K5AuP2(11-20) surface [R-3m, #166], 8.3 Å film by HISS+SOC => ionization energy 2.62 eV
Zn2GeTe4(101) surface [I-42m, #121], 16.0 Å film by WC => ionization energy 5.07 eV
LaAuO3(100) surface [P21/m, #11], 7.6 Å film by r²SCAN+rVV10 => ionization energy 4.38 eV
In2PAs(010) surface [Cm, #8], 8.5 Å film by r²SCAN+D3(BJ)-ATM => ionization energy 5.30 eV
Rb2MgCl2I2(100) surface [I4/mmm, #139], 5.1 Å film by r²SCAN+rVV10 => ionization energy 5.92 eV
Cd2Hg2STe3 [R3m], (11-20) surface, 9.0 Å film by DFT-PBEsol => ionization energy 5.22 eV
Hf2ZrS4Te2 [C2/m, #12], two-dimensional crystal, 2 layers by r²SCAN+SOC => ionization energy 5.15 eV
CaMnF6(100) surface [C2/m, #12], 11.7 Å film by DFT-HSE06 => ionization energy 10.56 eV
Ga6P2As3Sb(010) surface [Cm, #8], 12.0 Å film by mBEEF => ionization energy 5.33 eV
Ba2Ag2S2Se(001) surface [C2/m, #12], 17.8 Å film by DFT-r2SCAN => ionization energy 4.48 eV
Cd4SnS3Te2(11-20) surface [R3m, #160], 4.1 Å film by DFT-r2SCAN => ionization energy 5.65 eV
Cd3ZnS3Se(010) surface [Cm, #8], 4.1 Å film by DFT-HSE06 => ionization energy 6.74 eV